DFT results

Si [No. 227], F on an interstitial site at the Frank sessile partial dislocation of interstitial type, Burgers vector 1/3⟨111⟩, line along ⟨110⟩, fault plane (111), core structure: 5/7 ring, with every atom fourfold, one defect per 15.4 Å of line by dielectric-dependent r2SCAN hybrid on r2SCAN geometries (remark: the same calculation in r2SCAN missed its lab check) => binding energy to the dislocation (positive if they attract, charge +1) 1.20 eV